| Formula | Symmetry | Case | Method | Remark | Defect formation enthalpy ΔH_f [eV] |
|---|---|---|---|---|---|
| ordered Ge0.2Si0.8O2 | F222, #22 | point defect V_O^0 (site 3 of 3), vs. pure elements, 30 atoms/cell | DFT (PBEsol) | doubtful: it relaxed to a cell whose proportions differ from the given one's by over 8% | 5.37 |
| Mg2RhIn3 | Pmma | neutral O interstitial, 24-atom cell, from the pure elements | DFT (PBEsol) | - | -1.55 |